Formula & Space group & Case & Theory & Remark & Smallest-magnitude principal value of the ⁷³Ge hyperfine tensor [MHz] & Intermediate-magnitude principal value of the ⁷³Ge hyperfine tensor [MHz] & Principal component of A(⁷³Ge) with the largest absolute value [MHz] \\
\hline
wurtzite AlN & P63mc & Ge on Al's site next to Ge on Al's site, charge +1, spin 1/2, about Cs symmetry, nucleus: Ge with 4 N at 1.82 to 1.89 Å, part of the defect, 3.22 Å from the atom with the most spin & HSE06 & this charge is never the stable one; rough, as it's sensitive to the k-mesh; the isotropic part lacks core polarization & -1.61 & -2.01 & -5.67 \\